Computed values

At the r²SCAN+rVV10 level, the (40-3) surface plane of monoclinic V2PdSe6 (C2/m) shows a surface energy γ of 0.27 J/m².
According to r²SCAN+rVV10, the (001) surface plane of triclinic Sn16Te7O40 (P1) has a surface energy γ of 0.14 J/m².
At the r2SCAN meta-GGA level, the (102) surface plane of tetragonal ordered BeIn0.5Ga1.5SnAs4 (P-4) shows a surface energy γ of 0.76 J/m².
According to r2SCAN meta-GGA, the (320) surface of CuGaS2 (Pca21) has a surface energy γ of 0.57 J/m².